- KNa3Ba2O4 in P21/m: r2SCAN+rVV10 bulk modulus K 56 GPa
- Pd3K4S2 in P-3m1: r2SCAN crystallographic density D_x 4.01 g/cm3, ΔE vs. competing phases 150 meV/atom, cohesive energy E_c 3.09 eV per atom
- Al2MgLi in I4/mmm, (2 1 3) surface plane: r2SCAN work function Φ 3.7 eV
- Cu15Y2 in R-3m, (01-12) surface plane: r2SCAN work function Φ 3.7 eV
- CrGaMgO4 in Imma, (0 1 3) surface plane: r2SCAN surface energy per unit area 1.9 J m⁻²
- CdHgAs4 in Pc: r2SCAN+rVV10 bulk modulus K 52 GPa
- Sn4In7Zn4MoSb16 in P-4: r2SCAN+rVV10 bulk modulus K 48 GPa
- Y2PbF8 in C2/m: HSE06 calculated smallest direct gap 7.47 eV
- Sc2Zr3PbB8Bi in P3m1: r2SCAN crystallographic density D_x 7.05 g/cm3, cohesive energy E_c 6.16 eV per atom, total density of states (TDOS) at E_F 0.304 per eV per atom
- cubic La2O3 in Ia-3, (1 1 1) surface plane: r2SCAN ionization potential 4.9 eV
- Ta2Sr2O7 in Cmc2_1: r2SCAN crystallographic density D_x 7.00 g/cm3, ΔE vs. competing phases -11 meV/atom, cohesive energy E_c 6.91 eV per atom
- V2Ni2AgNaO8 in P2_1/m: HSE06 calculated smallest direct gap 3.70 eV, calculated band gap with SOC 3.63 eV